Simulation summary

When Co$_2$Fe$_3$ (C2/m, #12) is calculated with optB88-vdW, the net magnetization is 2.2 Bohr magnetons per atom.
We ran r2SCAN on Cu$_2$In (Cmcm, #63) (at 4 GPa) and found that its longest In–X distance (X = first-shell neighbor) is 3.402 Å and its ΔV/V$_0$ is -3.855 %.
When CsTlO$_2$ (R$\bar{3}$m, #166) is calculated with mTASK, the average electron effective mass is 0.39 m₀.
We ran PBEsol on ZnN$_6$ (C2, #5) and found that its static ε$_r$ is 5.
When Nb$_4$S$_3$Se$_5$ (P3m1, #156) is calculated with r2SCAN+D3(BJ), the cell parameter a is 3.412 Å, the c lattice constant is 25.30 Å, the density is 5.617 g cm⁻³, the mean NN distance is 2.534 Å, the shortest Se–neighbor distance in the first coordination shell is 2.587 Å and the longest Se–X distance (X = first-shell neighbor) is 2.608 Å.
We ran PBEsol on Sc8CuRuRh2 (I4/mmm) and found that its K$_0$ is 76 GPa.
When Ga4AlAs5 (R3m) is calculated with r2SCAN (remark: without LO-TO splitting), the highest-frequency Γ mode without LO–TO splitting is 376 1/cm.
When NaGaO$_2$ (R$\bar{3}$m, #166) is calculated with HSE06, the calculated minimum direct energy gap is 2.856 eV.